PBE predicts that matlockite-type SrFBr (-3% uniaxial strain along [110]) (remark: doubtful) has a hole mass (harmonic mean over directions) of 4.330 m_e.
optB88-vdW gives TiGe2O6 (C2) (remark: doubtful) a hole mass (harmonic mean over directions) of 3.972 m_e.
PBEsol predicts that cubic BaTiO₃ (No. 221) (-2.4% biaxial strain in the (001) plane) (remark: doubtful) has a hole mass (harmonic mean over directions) of 1.145 m_e.
LDA predicts that ordered SnS₁.₅Se₀.₅ (No. 44) (+2.4% uniaxial strain along [100], other dimensions held) (remark: doubtful) has a hole mass (harmonic mean over directions) of 0.932 m_e.
PBEsol gives spinel Mg₂GeO₄ (+2% biaxial strain in the (110) plane) (remark: doubtful) a hole mass (harmonic mean over directions) of 0.913 m_e.
PBE predicts that GaAl₂N₃ (No. 156) (+3% shear strain between [11-20] and [1-100]) has a hole mass (harmonic mean over directions) of 0.579 m_e, an energy relative to the unstrained cell of 4.071 meV/atom and a shear stress of 3.845 GPa.
PBEsol+U predicts that ordered Zr₀.₂₅Ti₀.₇₅O₂ (No. 21) (+1% uniaxial strain along [010]) (remark: doubtful) has a hole mass (harmonic mean over directions) of 2.795 m_e.
SCAN gives ordered In₀.₅Ga₀.₅AlO₃ (No. 146) (-3.6% biaxial strain in the (0001) plane, other dimensions held) a hole mass (harmonic mean over directions) of 2.517 m_e.
PBEsol predicts that B₅P₃As₂ (No. 160) (+3% biaxial strain in the (0001) plane, other dimensions held) has a hole mass (harmonic mean over directions) of 0.266 m_e, an energy relative to the unstrained cell of 27.41 meV/atom and a mean in-plane stress, positive in tension of 11.14 GPa.
rev-vdW-DF2 gives scheelite-type SrWO₄ (at 7.5 GPa) (remark: doubtful) a hole mass (harmonic mean over directions) of 2.230 m_e.
PBE gives YSc2GaN4 (R3m) a hole mass (harmonic mean over directions) of 0.659 m_e, a shear modulus (Hill average) of 86.44 GPa, a Young's modulus (Hill average) of 224.2 GPa, an elastic constant C11 of 342.5 GPa and an elastic constant C12 of 124.5 GPa.
Experiment gives unstrained Sb2Te3 (R-3m) a hole mass of 0.34 m_e (300 K). optB88-vdW gives Sb₂Te₃ (No. 62) (+2.4% uniaxial strain along [001], other dimensions held) (remark: doubtful) a hole mass (harmonic mean over directions) of 1.703 m_e.
WC gives NaCl-type SrO a hole mass (harmonic mean over directions) of 0.803 m_e.
PBE+D3(BJ) gives ordered Hf₀.₅Zr₀.₅S₂ (No. 12) (-1% biaxial strain in the (100) plane) a hole mass (harmonic mean over directions) of 0.619 m_e, an energy relative to the unstrained cell of 2.419 meV/atom and a mean in-plane stress, positive in tension of -1.721 GPa.
PBE predicts that ScInAlN₃ (No. 156) (remark: doubtful) has a hole mass (harmonic mean over directions) of 0.709 m_e.
PBE predicts that ordered Sc₀.₄In₀.₂Al₀.₄N (No. 166) (+4.5% shear strain between [11-20] and [1-100]) (remark: doubtful) has a hole mass (harmonic mean over directions) of 0.946 m_e.
WC gives ordered Ge₀.₅Si₀.₅O₂ (No. 20) (on the lattice of SnSiO4) a hole mass (harmonic mean over directions) of 2.207 m_e.
PBE predicts that ordered In₀.₅Al₀.₅GaO₃ (No. 146) (+1% uniaxial strain along [1-100]) (remark: doubtful) has a hole mass (harmonic mean over directions) of 1.628 m_e.
optB88-vdW gives ordered PbGeSeTe₀.₅S₀.₅ (No. 6) a hole mass (harmonic mean over directions) of 0.352 m_e.
AM05 predicts that CdZn₅O₆ (No. 8) (+2.4% biaxial strain in the (100) plane, other dimensions held) has a hole mass (harmonic mean over directions) of 0.360 m_e, an energy relative to the unstrained cell of 12.61 meV/atom and a mean in-plane stress, positive in tension of 6.300 GPa.
mBJ predicts that ScGaSi₂O₇ (No. 5) has a hole mass (harmonic mean over directions) of 2.721 m_e.
PBEsol gives Sc₂O₂S (No. 194) (+1% uniaxial strain along [1-100]) a hole mass (harmonic mean over directions) of 0.825 m_e, an energy relative to the unstrained cell of 0.633 meV/atom and a uniaxial stress, positive in tension of 1.678 GPa.
PBE gives SnGeSiN₄ (No. 6) (-1.2% biaxial strain in the (100) plane) (remark: doubtful) a hole mass (harmonic mean over directions) of 4.418 m_e.
mBJ gives Pb₂HfSnO₆ (No. 25) a hole mass (harmonic mean over directions) of 0.764 m_e.